Q: What does MACE-MPA-0 (machine-learned potential) give for ordered Ba0.75Sr0.25O (Amm2)?
A: The elastic Debye temperature is 192.6 K.

Q: What does r²SCAN give for Co2Ag3Cu (P3m1)?
A: The volume is 14.4 Å³/atom.

Task: estimate the LDA result for As replacing Ni (As_Ni) in delta-Al3Ni2 (P-3m1) (site fraction 1/18).
Answer: density of states within about 0.4 eV of the Fermi level 0.249 states/eV per atom

Q: What does HISS give for the (10-10) surface of Ba2Ag3In6 (P-62m) (14.9 Å film)?
A: The work function is 3.01 eV.

Task: estimate the HSE result for Ag4TeS5 (I4/m).
Answer: density of states within about 0.4 eV of the Fermi level 0.395 states/eV per atom

Task: estimate the LDA result for a (101)-oriented surface of Sc2Sb (P4/nmm) (3.7 Å thin film).
Answer: density of states within about 0.2 eV of the Fermi level 2.107 states/eV per atom

Q: What does rVV10 give for neutral W on the vanadium site (W_V) (5-fold site) in ordered WVS2.5Te1.5 (Pm) (pure-element reservoirs, 24-atom supercell)?
A: The formation energy is 0.40 eV.

Q: What does LDA give for Mo replacing Ta (Mo_Ta) in γ′-TaCo3 (site fraction 1/8) (remark: doubtful: it includes the strain energy of another functional's geometry)?
A: The substitution energy is 0.75 eV.

Q: What does r²SCAN give for B replacing Ge (B_Ge) (site 2 of 2) in ordered Sn0.25Ge0.75O2 (C2) (site fraction 1/6)?
A: The net spin moment of the cell is 1 μB and the largest spin moment on one atom is 0.301 μB.

Q: What does GGA-PBEsol give for a (110)-oriented surface of Ti2ZnAl (P4/mmm) (5.9 Å thin film)?
A: The surface energy is 1.92 J/m2.

Task: estimate the PET-OMat-S (machine-learned potential) result for a (010)-oriented surface of lanthanum indate (LaInO3) (P21/m) (4.1 Å thin film).
Answer: surface energy 0.71 J/m2

Q: What does GGA-PBEsol give for a (101)-oriented surface of CaLaCo4As4 (P4/mmm) (11.1 Å thin film)?
A: The magnetic moment is 0.11 μB/atom.

Task: estimate the HISS result for the (110) surface of InGaAsSb (P4mm) (16.1 Å film).
Answer: calculated band gap 0.00 eV

Task: estimate the MACE-MPA-0 (machine-learned potential) result for the neutral Li self-interstitial (Li_i) in Li2MgTiO4 (I-4m2) (pure-element reservoirs, 40-atom supercell).
Answer: formation energy -0.06 eV

Q: What does GGA-PBEsol give for Fe substituting for Cu in Cu2CdSnTe4 (I-42m) (12.5% Fe) (remark: doubtful: the moment doesn't fit the electron count, so bands are partly filled on this k-mesh)?
A: The net spin moment of the cell is 3.304 μB and the largest spin moment on one atom is 2.829 μB.

Task: estimate the HSE06+D3(BJ) result for ordered GaTe0.25Se0.75 (Pmn21).
Answer: calculated widest gap near the Fermi level 1.090 eV and calculated gap between filled and empty levels 1.090 eV